{"compound": "CdHg4Se3Te2", "space_group": "Imm2", "system": "(001) biaxial strain, ε = +0.8%", "method": "r2SCAN+rVV10", "strain energy Es [meV atom⁻¹]": 0.377, "mean biaxial stress (tension positive) [GPa]": 0.244}
{"compound": "macedonite (PbTiO3)", "system": "ε_biax = +4.5% in the (110) plane, all other strains zero", "method": "LDA", "strain energy Es [meV atom⁻¹]": 36.30, "mean biaxial stress (tension positive) [GPa]": 9.482}
{"compound": "MgZnO2", "space_group": "P4/nmm", "system": "+1.5% uniaxial strain parallel to [100]", "method": "PBEsol", "strain energy Es [meV atom⁻¹]": 1.525, "σ (uniaxial, tension positive) [GPa]": 3.571}
{"compound": "Ga2S2Te", "space_group": "Cc", "system": "-1.5% uniaxial strain along [100]", "method": "LDA", "strain energy Es [meV atom⁻¹]": 1.129, "σ (uniaxial, tension positive) [GPa]": -1.006}
{"compound": "Y2AlSi2", "space_group": "Immm", "system": "(001) biaxial strain, ε = -1%", "method": "PET-OMAD-S (machine-learned potential)", "strain energy Es [meV atom⁻¹]": 2.253, "mean biaxial stress (tension positive) [GPa]": -1.840}
{"compound": "BiSb3O8", "space_group": "C2", "system": "+2% biaxial strain in the (001) plane", "method": "r2SCAN", "strain energy Es [meV atom⁻¹]": 7.611, "mean biaxial stress (tension positive) [GPa]": 4.584}
{"compound": "BeS", "space_group": "P42/mnm", "system": "+1% uniaxial strain along [001]", "method": "SevenNet-l3i5 (machine-learned potential)", "strain energy Es [meV atom⁻¹]": 0.704, "σ (uniaxial, tension positive) [GPa]": 1.489}
{"compound": "Rh2O3(II)-type Ga2O3", "system": "ε_biax = +2% in the (100) plane, all other strains zero", "method": "PBEsol", "strain energy Es [meV atom⁻¹]": 11.00, "mean biaxial stress (tension positive) [GPa]": 8.824}
{"compound": "Sr2TeBr2", "space_group": "R-3m", "system": "+0.75% uniaxial strain parallel to [0001]", "method": "rVV10", "strain energy Es [meV atom⁻¹]": 0.110, "σ (uniaxial, tension positive) [GPa]": 0.127}
{"compound": "cooperite (PtS)", "system": "(100) biaxial strain, ε = -4.5%", "method": "PET-MAD-S 1.6 (machine-learned potential)", "strain energy Es [meV atom⁻¹]": 73.36, "mean biaxial stress (tension positive) [GPa]": -14.98}
{"compound": "wurtzite-kesterite Ag2ZnSnS4", "system": "(001) biaxial strain, ε = +0.75%", "method": "PBEsol", "strain energy Es [meV atom⁻¹]": 0.691, "mean biaxial stress (tension positive) [GPa]": 0.665}
{"compound": "MgCd2S3", "space_group": "P-3m1", "system": "(0001) biaxial strain, ε = -1.5%", "method": "r2SCAN", "strain energy Es [meV atom⁻¹]": 4.591, "mean biaxial stress (tension positive) [GPa]": -2.365}
{"compound": "CsKZrF6", "space_group": "P312", "system": "-4.5% biaxial strain in the (10-10) plane", "method": "PET-MAD-S 1.6 (machine-learned potential)", "strain energy Es [meV atom⁻¹]": 5.095, "mean biaxial stress (tension positive) [GPa]": -0.818}
{"compound": "CsBeBrCl2", "space_group": "Cc", "system": "-1.2% uniaxial strain parallel to [100]", "method": "PBEsol", "strain energy Es [meV atom⁻¹]": 0.244, "σ (uniaxial, tension positive) [GPa]": -0.213}
{"compound": "AcBr2I", "space_group": "Cmcm", "system": "+2% uniaxial strain parallel to [010]", "method": "r2SCAN", "strain energy Es [meV atom⁻¹]": 0.644, "σ (uniaxial, tension positive) [GPa]": 0.258}
{"compound": "CdZn5S4Se2", "space_group": "P3m1", "system": "+2.25% shear strain between [0001] and [11-20]", "method": "PBEsol", "strain energy Es [meV atom⁻¹]": 0.789, "shear stress σs [GPa]": 0.533}
{"compound": "Li2SnO3", "space_group": "Cmmm", "system": "+1.2% uniaxial strain along [100]", "method": "r2SCAN", "strain energy Es [meV atom⁻¹]": 1.154, "σ (uniaxial, tension positive) [GPa]": 2.927}
{"compound": "chalcopyrite CdGeP2", "system": "-0.5% uniaxial strain parallel to [001]", "method": "r2SCAN", "strain energy Es [meV atom⁻¹]": 0.104, "σ (uniaxial, tension positive) [GPa]": -0.294}
{"compound": "rhombohedral KNbO3", "system": "(11-20) biaxial strain, ε = +1%", "method": "r2SCAN+D3(BJ)", "strain energy Es [meV atom⁻¹]": 2.021, "mean biaxial stress (tension positive) [GPa]": 2.472}
{"compound": "IrIn6", "space_group": "P4/mmm", "system": "-2% biaxial strain in the (001) plane", "method": "r2SCAN+D3(BJ)", "remark": "doubtful", "strain energy Es [meV atom⁻¹]": 4.350}
{"compound": "HfSn3O8", "space_group": "P-4m2", "system": "-1.5% uniaxial strain parallel to [001]", "method": "PBEsol", "strain energy Es [meV atom⁻¹]": 1.290, "σ (uniaxial, tension positive) [GPa]": -1.986}
{"compound": "wurtzite CdS", "space_group": "P63mc", "system": "+1.5% biaxial strain in the (11-20) plane, other dimensions held", "method": "LDA", "strain energy Es [meV atom⁻¹]": 4.927, "mean biaxial stress (tension positive) [GPa]": 2.125}
{"compound": "Ba2GaNbO6", "space_group": "Fm-3m", "system": "ε_biax = +3% in the (111) plane, all other strains zero", "method": "r2SCAN+D3(BJ)-ATM", "strain energy Es [meV atom⁻¹]": 28.65, "mean biaxial stress (tension positive) [GPa]": 10.94}
{"compound": "Al3Ga2Sb2As3", "space_group": "Cm", "system": "(001) biaxial strain, ε = +1%", "method": "r2SCAN", "strain energy Es [meV atom⁻¹]": 1.936, "mean biaxial stress (tension positive) [GPa]": 1.218}